compound & symmetry & system & functional & remark & ¹⁷⁷Hf Fermi contact hyperfine interaction [MHz] & ¹⁷⁷Hf dipolar HFC A$_{dip}$ (A∥ = A$_{iso}$ + 2A_dip) [MHz] \\
\hline
monoclinic HfO2 & P21/c & S on O's site next to Ti on Hf's site, charge -1, spin 1/2, on the O site with 3 Hf at a mean 2.08 Å, about C1 symmetry, nucleus: Hf with 6 O at 2.04 to 2.29 Å and 1 S at 2.49 Å, 3.95 Å from the atom with the most spin & r²SCAN on HSE06 geometries & hardly checked against measurements for such a metal; the isotropic part lacks core polarization & 8.32 & 0.59 \\